Calculated properties

DFT-r2SCAN run on LiYZnAs₂ (P3m1, trigonal) finished: magnetization M = 0.0 μB per atom
DFT-HSE06 run on PtSi₂O₅ (Pnma, orthorhombic) finished: magnetization M = 0.0 μB per atom
DFT-r2SCAN run on SrPtO₃ (Cmcm, orthorhombic) finished: magnetization M = 0.0 μB per atom
DFT-r2SCAN run on TiTa₂W₃RuOs₂Sn (P4/nmm, tetragonal) finished: magnetization M = 0.0 μB per atom
r2SCAN+rVV10 run on KVMoO₆ (R3m, rhombohedral) finished: magnetization M = 0.0 μB per atom
DFT-PBEsol run on Zr7MnCo12CuSn7 (F-43m) (remark: the magnetic order is undecided) finished: magnetization M = 0.1 μB per atom
DFT-PBEsol run on V₂CH₂ (P3̄m1, trigonal) finished: magnetization M = 0.0 μB per atom
DFT-PBEsol run on ScPt₃B (Cmm2, orthorhombic) finished: magnetization M = 0.0 μB per atom
r2SCAN+U run on NiV2O6 (C2/m) (remark: the magnetic order is undecided) finished: magnetization M = 0.0 μB per atom
DFT-r2SCAN run on Ho₂Ir (Pnma, orthorhombic) (remark: 4f moments left out) finished: magnetization M = 0.0 μB per atom
DFT-r2SCAN run on Ba6IrSb (R3) (remark: the magnetic order is undecided) finished: magnetization M = 0.2 μB per atom
DFT-r2SCAN run on Ni₂Pt (Immm, orthorhombic) finished: magnetization M = 0.7 μB per atom
HSEsol run on Sr₃Pb₂Ti₆SnO₁₈ (Amm2, orthorhombic) finished: magnetization M = 0.0 μB per atom
DFT-r2SCAN run on Ta3Ru2 (R-3m) finished: magnetization M = 0.0 μB per atom
DFT-r2SCAN run on Ti5HgB8 (R-3m) finished: magnetization M = 0.0 μB per atom
r2SCAN+U run on FePt2SbO8 (Cmmm) finished: magnetization M = 0.0 μB per atom
DFT-r2SCAN run on Ta₂Mo₄C₃N₃ (Pmm2, orthorhombic) finished: magnetization M = 0.0 μB per atom
DFT-r2SCAN run on AuGaO₂ (P6₃/mmc, hexagonal) finished: magnetization M = 0.0 μB per atom
DFT-r2SCAN run on Ba₂Sr₃P₃H (C2/m, monoclinic) finished: magnetization M = 0.0 μB per atom
DFT-r2SCAN run on cupric selenide (F4̄3m, cubic) finished: magnetization M = 0.0 μB per atom
DFT-r2SCAN run on NaSn₂S₄ (R3̄m, rhombohedral) finished: magnetization M = 0.0 μB per atom
DFT-r2SCAN run on Zr2MnNiPt2Sb3 (Imm2) finished: magnetization M = 0.0 μB per atom
r2SCAN+rVV10 run on CsMnBi (P4/nmm, tetragonal) finished: magnetization M = 0.0 μB per atom
r2SCAN+rVV10 run on GaAlS3 (Cm) finished: magnetization M = 0.0 μB per atom
r2SCAN+rVV10 run on Sr2Ag4Nb3O10 (Cmmm) finished: magnetization M = 0.0 μB per atom
DFT-HSE06 run on NaInGeO₄ (Pnma, orthorhombic) finished: magnetization M = 0.0 μB per atom
DFT-r2SCAN run on Pt₃SnO₈ (Pm, monoclinic) finished: magnetization M = 0.0 μB per atom
r2SCAN+U run on NbMoO₄ (I4₁md, tetragonal) finished: magnetization M = 0.0 μB per atom
DFT-PBEsol run on Lu₂Sc₃Ge₃ (P6₃/mcm, hexagonal) finished: magnetization M = 0.0 μB per atom
DFT-PBEsol run on LaZnGa2AlP4O (P63mc) finished: magnetization M = 0.0 μB per atom
DFT-r2SCAN run on TbGaAl (P6̄m2, hexagonal) (remark: 4f moments left out) finished: magnetization M = 0.0 μB per atom
revTPSS run on InRhO₃ (Pnma, orthorhombic) finished: magnetization M = 0.0 μB per atom